With transition-state theory on HSE06-D3(BJ)//r2SCAN+rVV10, we obtain for the ligand transfer F* + Ga(NMe2)3 → NMe2* + GaF(NMe2)2, which hands NMe2 to a top Si atom (originally bonded to 3 N and 1 F) on β-phase Si3N4(0001) with surface densities of 6.0 nm⁻² for fluorine and 6.0 nm⁻² for NH (surface area of 1.50 nm² per cell) (remark: r2SCAN+rVV10 missed its lab check on barriers) a log10(k/s⁻¹) from the adsorbed state at 150 °C of -3.4, a log10(k/s⁻¹) from the adsorbed state at 250 °C of -0.7 and a log10(k/s⁻¹) from the adsorbed state at 350 °C of 1.2.